Task: estimate the LC-ωPBE-D3(BJ)/SMD//B3LYP-D4 result for the HF-assisted oxidation by H2O2 in water of the Ge-Si bond in a GeH(OH)2-SiH3 cluster representing SiGe (3 further explicit waters, etchant at 1 mol/L, its parts already together, multistep oxidation) (remark: this method missed its lab check).
Answer: G_rel of the reactant complex (RC) at 25 °C, with the infinitely separated reactants set to zero 10.9 kJ/mol, Gibbs energy of the first transition state relative to the separated reactants (Si-F forms, Ge-Si breaks and 4 H transfers, 25 °C) 50.5 kJ/mol, Gibbs energy of the first intermediate relative to the separated reactants (with the bond broken and nothing in its place, 25 °C) 35.8 kJ/mol, ΔG(INT2) vs. separated reactants (bond broken, site left vacant, 25 °C) 29.1 kJ/mol, ΔG(separated reactants → TS3) at 25 °C with 2 H transfers in TS3 35.6 kJ/mol and Gibbs free energy of INT3 relative to separated reactants (bond broken, nothing in its place, 25 °C) 33.4 kJ/mol

Q: What does RPBE//rev-vdW-DF2 give for CCCHCHCC/Ti5Si3(0001) with mixed Si/Ti termination (remark: the same calculation in rev-vdW-DF2 missed its lab check; the program warned about an electronic state)?
A: The formation energy w.r.t. CH4(g) + H2(g) is 8.64 eV.

Q: What does r²SCAN give for Ta at the Σ7 (321)[-111] symmetric tilt grain boundary in fcc Rh (substituting for Rh 2.4 Å from the boundary plane, one solute atom per 0.81 nm²) (remark: this method missed its lab check)?
A: The energy of the segregated solute minus that of the solute on a substitutional site in bulk Rh is 0.18 eV.

Q: What does HSE give for interstitial H near the Al2O3/InAs(001) interface, the InAs being In-terminated (1.0 Å into the InAs from interface 2, the lower cation-terminated (001) face of InAs against Al2O3, bonded to 1 O at charge +1, bonded to 1 In at charge -1) (remark: one site in one model; one charge is only metastable; not converged with the cell's size; its depth differs with its charge; this method missed its lab check)?
A: The Fermi level position above the InAs VBM where the stable charge state changes between +1 and -1 is 1.46 eV, the trap depth below the InAs conduction band edge, +1/-1 transition is -1.21 eV, the +1/-1 trap level above the valence band edge of amorphous Al2O3 is 3.28 eV and the depth of the (+1/-1) defect level below the conduction band edge of amorphous Al2O3 is 2.15 eV.

Q: What does r²SCAN give for an interstitial hydrogen atom in theta-Al2O3 (charge -1, Cs symmetry, local vibrational mode: the 2nd highest of 3)?
A: The KE(defect H)/KE(mode) is 0.97.

Q: What does G0W0 from r²SCAN + r²SCAN+rVV10 relaxation energies give for C on Sb's site in stibnite Sb2S3 (space group Pnma) (on the 4c site with 5 S neighbours at a mean 2.70 Å) (remark: not converged with the cell's size; not checked against measurements)?
A: The (0/+1) level relative to the valence band maximum is 1.44 eV and the (−1/0) level relative to the valence band maximum is 1.63 eV.

Task: estimate the r²SCAN+rVV10 result for the etch step (*Si)2(*SiH)SiH + F2(g) → (*Si)(*SiH)SiHF + *SiF (F2 breaking the Si-Si back bond; doped with As; As in place of a subsurface Si, two bonds from the site) on H-terminated Si(100)-(2×1) (one H per dimer atom) (1.18 nm² cell) (remark: a state is metallic, and so sensitive to the k-mesh; for very heavy doping, and the dopant's effect is uncertain by about 0.1 eV).
Answer: zero-point energy correction to the reaction energy relative to the separated reactants 0.08 eV

Q: What does r²SCAN ΔSCF on r²SCAN+rVV10 geometries give for an O atom (in C5H7O2; bonded to C, and to 2 Zn of the surface) of reacted acetylacetone (enol) (split into C5H7O2 (on Zn) and H (on O)) on wurtzite ZnO(10-10) fluorinated to 11.9 F/nm² (coverage 0.75 per nm²) (remark: not checked against measurements; the surface is metastable, as it has a lower form; other products may be lower)?
A: The O 1s XPS chemical shift from O bound to C in gas-phase acetylacetone (Hacac) is 0.89 eV, the initial-state part of the O 1s shift (relative to O bonded to C in gaseous Hacac) is 2.28 eV and the ΔBE_fs(O 1s) relative to O bonded to C in gas-phase Hacac is -1.39 eV.

Q: What does r²SCAN give for V_O + F near the interface of m-HfO2(001) on amorphous SiO2 (0.7 Å into the monoclinic HfO2 from interface 1) (remark: one site in one model; its rebonding leaves an atom further out short of a bond; not checked against measurements)?
A: The binding energy (positive if bound) relative to interstitial F 3.4 Å into the monoclinic HfO2 (Fermi level at the CBM of monoclinic HfO2) is 2.37 eV.

Q: What does r²SCAN give for an H atom (neighbours Zn at 1.67 Å (which has 3 O), In at 2.02 Å (4 O); nearest O at 2.77 and 2.84 Å) at an O vacancy holding one H (charge +1; as H on metal; the missing O was bonded to 1 In and 3 Zn; nearest metals Zn at 1.8 Å, In at 2.1 Å, Zn at 2.5 Å, Zn at 2.6 Å and Zn at 2.9 Å) in amorphous oxide of In and Zn in the atomic ratio 1:3 (remark: such values missed their lab check, which had only other elements; a learned potential made the glass)?
A: The ²H QCC (C_Q) is 0.055 MHz and the electric-field-gradient (EFG) asymmetry η is 0.25.

Q: What does DLPNO-CCSD(T)/CBS//B3LYP-D4 plus ωB97M-V/SMD solvation give for cleavage of the Al–O bond of Al(OH)2(H2O)–OSi(OH)3, a molecular model of aluminum silicate, by HF together with H3O⁺ in water (3 further explicit waters, etchant at 1 mol/L, its parts already together, a path on which the metal first binds the new group) (remark: this method missed its lab check; includes the metal's uptake of water; the metal may hold too few waters; forms with a further bridge, which can be much lower, were left out)?
A: The G_rel of the product complex (25 °C, reference: infinitely separated reactants) is -78.4 kJ/mol.

Task: estimate the ωB97M-V/C-PCM//B3LYP-D4 with no outer waters result for the aqueous half-reaction [TiOCl3(OH)]²⁻ + H2O + H⁺ + e⁻ ⇌ [TiCl3(OH)2(H2O)]²⁻ (remark: the same calculation in ωB97M-V/SMD missed its lab check).
Answer: E°_red (vs. SHE) -0.09 V

Q: What does B3LYP-D4/C-PCM give for the fourth transition state in the aqueous cleavage of the Si-N bond of Si(NH2)3-NHSi(OH)3 (a cluster model of silicon nitride) by HF with H3O⁺ (3 further explicit waters, etchant at 1 mol/L, its parts already together, associative path; at this point: 2 H transfers)?
A: The interatomic distance r(Si-N) for the bond to the departing group is 1.776 Å and the abs(ν_imag) is 768 cm-1.

Q: What does rev-vdW-DF2 with HSE06 band edges give for an interstitial carbon atom in rhombohedral Bi2Se3 (with the pure elements as reservoirs) (remark: a lower state may be missing; not checked against measurements)?
A: The ΔHf (EF = E_VBM + Eg/2) is 3.88 eV and the stable charge state q at midgap EF is 2 e.

Q: What does r²SCAN give for Ru substituting for Ni at the coincidence interface of Si-terminated NiSi2(111) with O-terminated α-quartz SiO2(0001) (substituting on the most compressed Ni site, one solute atom per 0.88 nm², matched at 7:4 surface cells, rotated by 19.1°, SiO2 strained by 2.4% and 2.4%) (remark: not checked against measurements; an idealized interface, with no sites tried inside the SiO2; the partner has distorted)?
A: The energy change on moving the solute from a substitutional site in bulk NiSi2 to the segregation site is 0.97 eV.

Q: What does HSE06 on r²SCAN geometries give for an O atom (bonded to 1 In and 2 Ga; 3.08 Å from the defect) at an O vacancy with one H 2.6 Å away (charge -1; as H on metal; the missing O was bonded to 2 In and 2 Zn; the metals nearest to the vacant site are In at 1.6 Å, In at 2.0 Å, Zn at 2.2 Å, Zn at 2.3 Å and Ga at 3.4 Å) in low-density amorphous InGaZnO4 (5.24 g/cm³) (remark: such values missed their lab check; a learned potential made the glass; metals trap two of the electrons, and in HSE06 such forms are almost never as stable as charge +1)?
A: The ¹⁷O quadrupole coupling constant (C_Q) is 5.22 MHz.

Task: estimate the r²SCAN result for Ru (space group Fm-3m) (in uniaxial strain normal to (110), lateral lattice held) (remark: run without spin, though a magnetic state lies lower at the highest stress).
Answer: true stress σ at a tensile strain of 1.2% 7.17 GPa and true stress σ at a tensile strain of 3% 16.6 GPa

Task: estimate the HSE result for a Hf atom (bonded to 6 O at 1.94 to 2.59 Å and 1 Si at 2.96 Å; 2.0 Å from the defect's centre; 1.3 Å into the orthorhombic Hf0.5Zr0.5O2 from the interface) at an O vacancy (charge 0; 0.4 Å into the orthorhombic Hf0.5Zr0.5O2 from the interface) in a stack of o-Hf0.5Zr0.5O2(100)/a-SiO2 heterostructure (remark: one small model of the interface; the alloy is an ordered stand-in).
Answer: hafnium partial atomic charge (IAO scheme, ground state) 1.43 e

Task: estimate the r²SCAN+rVV10 result for a free-standing (001) film of 4 cation layers cut from tetragonal (P42/nmc) ZrO2 (indexed on a 3.6 × 3.6 × 5.2 Å cell, with 2 H2O taken up on each face per 26 Å² cell) (remark: not checked against measurements; it may have no barrier to the lower form; only metastable).
Answer: effective coordination number in cation layer 1 from the surface, averaged over both faces 6.4

Task: estimate the r²SCAN+rVV10 result for the band of the Si-O stretch of OH bonded to Si (mixed with the motion of the slab's own bonds; 2 modes per cell) at the reacting site after the step O-H* + BCl3 → O-BCl2* + HCl on alpha-cristobalite SiO2 (101) surface carrying 4.9 × 10¹⁴ single silanols/cm² (1.6 nm² cell) (remark: not checked against measurements; the product may have lower forms).
Answer: infrared intensity per cell for polarization perpendicular to the surface 48 km/mol

Q: What does RPBE on r²SCAN+rVV10 geometries give for one Cs atom on free-standing monolayer InSe with one Se vacancy in the upper face (remark: not checked against measurements; may not be converged)?
A: The Ea for penetration of the sheet from above, from the landing site is 3.01 eV and the through-layer migration barrier for an atom landing on the lower face, relative to its landing site is 3.17 eV.

Task: estimate the r²SCAN on r²SCAN+rVV10 geometries result for free-standing TiO2 in the rutile structure (P42/mnm, (110) slab, thickness = 6 cation layers) (2×1 cell, bare, doped with 1 Zr for Ti per 38 Å² cell, dopants in the outermost cation layer) (remark: the same calculation in r2SCAN+rVV10 missed its lab check).
Answer: segregation energy from the film's middle (negative if favorable) 0.072 eV per Zr

Task: estimate the ωB97M-V//ωB97X-D3(BJ) result for the gas-phase addition Ta((CH3)3CN)(N(CH3)2)3 + SiH2Cl2 → Ta(SiH2ClNC(CH3)3)(N(CH3)2)3Cl (remark: not checked against measurements).
Answer: ΔHTS (298 K, singlet, step 1 of 2, vs. separated reactants) -7.4 kJ/mol

Q: What does HSE06 on r²SCAN geometries give for an In atom (bonded to 5 O; 3.24 Å from the defect) at interstitial H (charge +1; as a hydroxyl; nearest metals In at 2.4 Å, In at 2.6 Å, In at 2.7 Å, In at 2.9 Å and In at 3.0 Å) in amorphous In2O3 (remark: such values missed their lab check, which had only other elements; a learned potential made the glass)?
A: The ¹¹⁵In C_Q is 209 MHz.